Computed values

r²SCAN ΔSCF on r²SCAN+rVV10 geometries predicts that a surface Ti atom (bonded to 5 O, and to F of the adsorbate; 0.9 Å below the adsorbate-free surface's top heavy atom; one of 2 alike) beside reacted hexafluorobutadiene (rearranged) on bare anatase-phase TiO2 (101) substrate (coverage 0.86 per nm²) (remark: its lab check passed, but had no case like this; its calibration, in a metal, may not carry over; other products may be lower; less sure for a transition metal in a compound) has a Ti 2p3/2 binding energy (referenced to the vacuum level of the adsorbate-free surface, calibrated to one measured line) of 463.27 eV.
RPBE ΔSCF on r²SCAN+rVV10 geometries gives a surface Ti atom (bonded to 5 N, and to F of the adsorbate; 0.1 Å below the adsorbate-free surface's top heavy atom; one of 4 alike) beside intact adsorbed TaF5 on TiN(100) (clean surface) (coverage 0.86 per nm²) (remark: its lab check passed, but had no case like this; its calibration, in a metal, may not carry over) a binding energy of the Ti 2p3/2 photoemission line (zero at the Fermi level, calibrated using one measured line) of 454.85 eV.
RPBE ΔSCF on r²SCAN+rVV10 geometries predicts that a surface Ti atom (bonded to 8 Si, and to N of the adsorbate; 0.1 Å above the adsorbate-free surface's top heavy atom) beside reacted ZrCp(NMe2)3 (split into C9H17N2Zr (on Si and Ti) and C2H6N (on Ti)) on pristine (001) facet of C54-type TiSi2 (coverage 0.64 per nm²) (remark: its lab check passed, but had no case like this; the thin slab distorts; the surface is metastable, as it has a lower form; its calibration, in a metal, may not carry over; other products may be lower) has a binding energy of the Ti 2p3/2 photoemission line (zero at the Fermi level, calibrated using one measured line) of 454.09 eV.